DFT results

[HSE06 hybrid DFT] (100)-oriented orthorhombic CsRb₄I₅ surface (Immm), t_film = 7.8 Å: EA = 1.61 eV
[optB88-vdW] (110)-oriented cubic TaMn surface (Pm3̄m), t_film = 10.7 Å: work function φ = 4.43 eV
[r2SCAN meta-GGA] monoclinic Zr₃TiCo₂Ni₂Ge₄ (Pm): V/N = 15.0 Å³/atom
[DFT (PBEsol)] (110)-oriented tetragonal Ni₈Cu surface (I4/mmm), t_film = 10.4 Å: surface energy = 2.67 J m⁻²
[HSE06 hybrid DFT] Ba3Pd3Cu (C2/m), (001) surface, 14.9 Å film: calculated VBM–CBM gap = 0.00 eV
[DFT (PBEsol)] tetragonal MgVPd₁₄ (P4/mmm), neutral palladium vacancy (site 2 of 5), vs. pure elements, 32 atoms/cell: energy of formation = 1.29 eV
[DFT-LDA] trigonal TiSnS₃Se (P3m1), neutral oxygen interstitial defect, vs. pure elements, 36 atoms/cell (remark: doubtful: it includes the strain energy of another functional's geometry): energy of formation = -1.55 eV
[r2SCAN meta-GGA] (112̄0)-oriented rhombohedral MgLuAlO₄ surface (R3m), t_film = 6.7 Å: E_vac − E_VBM = 5.74 eV
[PET-MAD-S 1.6+D3(BJ) (machine-learned potential)] monoclinic In₂Po₅ (C2/m): heat of formation = -0.17 eV per atom
[DFT (PBEsol)] orthorhombic CaVO₃, scandium substitutional on calcium, site fraction 1/8 (remark: doubtful): substitution energy E_sub = 0.03 eV
[MACE-MPA-0 (machine-learned potential)] trigonal Ti₃Nb₂W₂N₇ (P3m1): Hill shear modulus = 151.3 GPa, Young's modulus E in the Hill approximation = 397.4 GPa, c11 = 624.0 GPa, c12 = 236.1 GPa, c13 = 198.3 GPa, c33 = 682.4 GPa
[DFT (PBEsol)] KNaCdSnS4 (I-4), (100) surface, 17.4 Å film: E_vac − E_VBM = 6.08 eV
[PET-OMat-S (machine-learned potential)] orthorhombic Sc₂Pt₄AlSi (Amm2): lowest zone-center optical phonon frequency (negative if imaginary) = 66.87 cm^-1
[DFT-LDA] V2Ni10AsP (I4/mmm): V/N = 11.2 Å³/atom
[DFT (PBEsol)] InGeS₃, tellurium substitutional on sulfur in a sheet, 16.7% Te-doped (remark: doubtful): E_vac − E_VBM = 5.99 eV
[r2SCAN meta-GGA] cubic Nb₄Mn₄Ni₄Al₃Ga (P4̄3m): density of states N(E) averaged over approximately E_F ± 0.4 eV = 0.733 states/eV per atom, mixing energy relative to NbMnNiAl and NbMnNiGa in the F4̄3m structure = -0.197 meV/atom
[r2SCAN meta-GGA] cubic FeZrF₆ (Fm3̄m), neutral zirconium vacancy, 32 atoms per supercell (remark: doubtful: the smearing may have much effect on the result): total spin moment m_s of the cell = 19.43 μB
[HSE06+D3(BJ)] monoclinic Zr₂SSeTe₂ (Pm), isolated sheet, layer number N = 1: calculated VBM–CBM gap = 0.33 eV
[AM05] monoclinic Y₂Rh₂In (C2/m), lanthanum substitutional on yttrium, site fraction 1/12 (remark: doubtful: it includes the strain energy of another functional's geometry): substitution energy E_sub = 0.35 eV
[DFT (PBEsol)] rhombohedral CaPd₂NiGa₄ (R3̄m), copper substitutional on palladium, site fraction 1/8: density of states N(E) averaged over approximately E_F ± 0.4 eV = 0.391 states/eV per atom
[DFT-LDA] RbKAlF5 (Pmmm), neutral Rb interstitial, 32-atom cell, from the pure elements (remark: doubtful: it includes the strain energy of another functional's geometry): energy of formation = 0.47 eV
[r2SCAN meta-GGA] (112̄0)-oriented rhombohedral LaAg₂Zn surface (R3̄m), t_film = 6.9 Å: surface energy = 0.96 J m⁻²
[r2SCAN+rVV10] MoNi5 (P-62m), (10-10) surface, 11.3 Å film: work function φ = 4.87 eV
[HSE06 hybrid DFT] Mg14InBi (P-6m2), Ca substituting for Mg (next to 1 Bi, 1 In and 10 Mg), 1 in 42: density of states N(E) averaged over approximately E_F ± 0.4 eV = 0.358 states/eV per atom
[r2SCAN+D3(BJ)] trigonal NbW₃Se₇Te (P3m1), tantalum substitutional on tungsten (site 1 of 3), site fraction 1/9: unit-cell edge length a = 3.379 Å, lattice parameter c = 26.10 Å, mean distance between the dopant and its 6 nearest neighbours = 2.576 Å, volume change per atom = 0.507 %
[DFT (PBEsol)] tetragonal Ba₂Cu₃BiO₆ (P4/mmm), neutral bismuth vacancy, vs. pure elements, 48 atoms/cell (remark: doubtful): energy of formation = 3.86 eV
[PET-OMat-S (machine-learned potential)] monoclinic TbInS₂ (C2/m): V/N = 26.2 Å³/atom
[DFT-LDA] NbNi2Al (P63/mmc): density of states N(E) averaged over approximately E_F ± 0.4 eV = 0.569 states/eV per atom
[DFT (PBEsol)] LaRhBN (P4/nmm), Gd substituting for La, 1 in 8: unit-cell edge length a = 3.822 Å, lattice parameter c = 7.439 Å, mean distance between the dopant and its 13 nearest neighbours = 2.877 Å, volume change per atom = -0.965 %
[DFT-LDA] SrCaAu2Sn2 (P-3m1), (11-20) surface, 4.8 Å film: density of states N(E) averaged over approximately E_F ± 0.2 eV = 0.465 states/eV per atom
[HSE06 hybrid DFT] M-type yttrium orthotantalate, carbon substitutional on oxygen (3-fold site), 3.12% C-doped: unit-cell edge length a = 7.010 Å, b-axis length = 10.98 Å, lattice parameter c = 5.060 Å, mean dopant–nearest-neighbour distance = 2.091 Å, volume change per atom = 0.475 %
[PBEsol+D3] β-Sr2SiO4 (P21/c), In substituting for Si, 1 in 4: total spin moment m_s of the cell = 1 μB, maximum local spin moment = 0.466 μB